Compound & System & Functional & Wiberg bond order from Ti to the ligand's sulphuryl O & Lowest Ti–OH2 Wiberg bond index & Highest Wiberg bond index (WBI) between Ti and a coordinated water molecule \\
\hline
[Ti(SO$_4$)(H$_2$O)$_5$]+ in aqueous media & octahedral, doublet, ligand bound by 1 sulfuryl O; ligand, in any protonation state: sulfate & ωB97M-V/SMD//B3LYP-D4 with no outer waters & 0.76 & 0.33 & 0.40 \\